Computed values

ordered Mg0.5Cd0.5Te (#115), +1.5% (001) biaxial strain by DFT-PBEsol → calculated energy gap 1.35 eV